Calculated properties

crystal & system & theory & remark & initial-state O 1s binding-energy shift (relative to its element's mean in the defect-free film) [eV] & initial-state O 1s binding-energy shift (relative to the same atom without the defect) [eV] \\
\hline
amorphous InGaZnO$_{4}$ cooled from the melt at 270 K/ps & O atom (bonded to 1 In and 3 Zn; to 1 In and 2 Zn without the defect; 3.32 Å from the defect) at an O vacancy (charge 0; the missing O was bonded to 2 In and 1 Ga; nearest metals In at 1.0 Å, In at 2.2 Å, Ga at 2.9 Å, Ga at 3.4 Å and Zn at 3.7 Å) & r2SCAN & not checked against measurements; a learned potential made the glass; the structure isn't a minimum in HSE06; with the core hole its sign may differ & -0.33 & 0.46 \\